First-principles data

Te2Se [P6_3mc, No. 186] (pressurized to 1.5 GPa) was studied in BEEF-vdW, where its lowest optical phonon at the zone centre (negative if imaginary) equals 23.22 cm⁻¹.

Within MACE-MPA-0 (machine-learned potential), Sc2SnSb [R-3m] is found to have a lowest optical phonon at the zone centre (negative if imaginary) of 101.6 cm⁻¹.

Within PET-OMAD-S (machine-learned potential), ordered Ge0.375Si0.625 [R3m, No. 160] (uniaxial [0001] strain of -1.6%) is found to have a lowest optical phonon at the zone centre (negative if imaginary) of 55.21 cm⁻¹.

Within MACE-MPA-0 (machine-learned potential), AgCd2GaS4 [Pmn2_1, No. 31] is found to have a lowest optical phonon at the zone centre (negative if imaginary) of 39.47 cm⁻¹.